With optB88-vdW//rev-vdW-DF2, we obtain for C2H4(a) → CH2CH(a) + H(a) on the W(110) facet (remark: not checked against measurements) an energy of reaction with all species adsorbed separately of -0.61 eV.
With scalar-relativistic MP2, we obtain for an isolated pair of neutral Cl and Tc atoms (lowest electronic state found, classical scattering by the repulsive part of the potential, by centre-of-mass energy) (remark: not checked against measurements) an elastic momentum-transfer cross section Qm at 100 eV of 3.80 Å², an elastic momentum-transfer cross section Qm at 300 eV of 2.37 Å², an elastic momentum-transfer cross section Qm at 1000 eV of 1.23 Å² and an elastic momentum-transfer cross section Qm at 3000 eV of 0.595 Å².
Calculations on an As-for-O substitution in baddeleyite-type hafnium oxide (charge +1, on the O site with 3 Hf at 2.04 to 2.14 Å) with DFT-r2SCAN (remark: such values missed their lab check, which had only other elements; the frozen core may make Hf's shifts 10 to 20% too large) yield an initial-state Hf 4f core-level binding energy shift relative to the pristine crystal for an atom 2.3 Å from the defect center of -0.02 eV, an initial-state Hf 4f core-level binding energy shift relative to the pristine crystal for an atom 2.4 Å from the defect center of 0.14 eV, an initial-state Hf 4f core-level binding energy shift relative to the pristine crystal for an atom 2.7 Å from the defect center of 0.45 eV and an initial-state Hf 4f core-level binding energy shift relative to the pristine crystal for an atom 3.2 Å from the defect center of 0.16 eV.
Calculations on Co on Al's site in Al3Nb in I4/mmm (the 4d Al site, D022 structure) with RPBE yield a m_loc(Co defect), sign relative to the total moment of the cell of 1.11 Bohr magnetons.